Calculated properties

compound, space group, functional, result
YTiRh₂ intermetallic, P4/mmm, DFT (PBEsol), electronic DOS in a window of about ±0.2 eV centered on the Fermi energy 0.850 states/eV per atom; average Fermi velocity 3.031 10⁵ m/s; Hill shear modulus 47.39 GPa; E_Hill 128.8 GPa; elastic stiffness c11 223.4 GPa; elastic stiffness c12 105.2 GPa
Sb2S, P4/nmm, HSE06+D3(BJ), electronic DOS in a window of about ±0.2 eV centered on the Fermi energy 0.332 states/eV per atom
LuTa₂Ru₃ intermetallic, P4/mmm, OFR2, electronic DOS in a window of about ±0.2 eV centered on the Fermi energy 0.769 states/eV per atom
TaCrSiC₃, P3m1, DFT (r2SCAN), electronic DOS in a window of about ±0.2 eV centered on the Fermi energy 0.348 states/eV per atom; DOS spin polarization near EF -36.11 %; maximum spin magnetic moment on a single atom 2.023 μB
TaSnSe2, P-6m2, DFT (r2SCAN), electronic DOS in a window of about ±0.2 eV centered on the Fermi energy 0.395 states/eV per atom; average Fermi velocity 5.452 10⁵ m/s
Cu2Si, Immm, r²SCAN+D3(BJ), electronic DOS in a window of about ±0.2 eV centered on the Fermi energy 0.246 states/eV per atom; average Fermi velocity 8.669 10⁵ m/s; direction-averaged Drude plasma frequency 7.256 eV; direction-averaged ρλ 9.381 10⁻¹⁶ Ω m²
scandium zirconium tin nitride (ScZrSnN), P3̄m1, HSE12+SOC, electronic DOS in a window of about ±0.2 eV centered on the Fermi energy 0.249 states/eV per atom
CaCuAl, P-62m, DFT (r2SCAN), electronic DOS in a window of about ±0.2 eV centered on the Fermi energy 0.508 states/eV per atom